Computed values

| Crystal | Symmetry | Functional | Result |
|---|---|---|---|
| Al1 B1 Cu2 S4 | I-4 | strained cells' levels (r2SCAN, without spin-orbit coupling) | electron deformation potential 2.3 eV |
| strontium nickel oxide (SrNiO2) | Cmcm | r2SCAN+U | E_f -2.03 eV atom⁻¹ |